Calculated properties

r²SCAN+rVV10 run on clean Ru(0001) surface, reaction [C2H3O2]* + HfI4 → I* + [C2H3O2]HfI3* at a full inhibitor layer of acetic acid (bound by AcOH → C2H3O2* + ½ H2; 7.6 per nm²), less one molecule per cell,, 1.57 nm² periodic slab model (remark: not checked against measurements) finished: reaction energy from the separated reactants to the adsorbed products = -2.03 eV
r²SCAN+rVV10//rev-vdW-DF2 run on the reaction Mo(C6H6)(CO)3* + O* → Mo(C6H6)(CO)2* + CO2* on Mo(110) (remark: this method puts whole depositions too far uphill) finished: reaction energy for separately adsorbed reactants and products = 1.22 eV